DFT results

NbNaK2O8 in I-42m / PBEsol / harmonic mean of the directional hole effective masses: 3.200 mₑ / c11: 88.29 GPa / c12: 17.21 GPa / c13: 20.95 GPa / c33: 36.77 GPa
AlLa2Y in P4mm / r2SCAN / near-Fermi-level density of states (DOS, window half-width ≈ 0.2 eV): 1.036 states/eV per atom / average band velocity magnitude at EF: 2.906 10⁵ m/s / directionally averaged bare plasma frequency: 3.507 eV / ab-plane unscreened plasma frequency: 3.814 eV / c-axis unscreened plasma energy: 2.791 eV / direction-averaged ρλ: 15.96 10⁻¹⁶ Ω m²
AgTi in Pmma, (010) biaxial strain, ε = -1.2% / PBEsol (remark: without LO-TO splitting) / highest-frequency Γ mode without LO–TO splitting: 236 1/cm
RbCsGeBr4 in I4mm, (110) biaxial strain, ε = +2% / LDA (VWN) / calculated band gap: 1.20 eV
RhYLiSb in F-43m / LDA / harmonic mean of the directional hole effective masses: 0.322 mₑ
B3N2P in I-4m2, (110) biaxial strain, ε = +1.5% / PBEsol (remark: without LO-TO splitting) / highest-frequency Γ mode without LO–TO splitting: 1012 1/cm
FeF4 in Cmmm / LDA (remark: not the ground state) / total magnetic moment per atom: 0.00 Bohr magnetons per atom
Pb2CGe in Fmm2 / BEEF-vdW / volume: 29.3 Å³/atom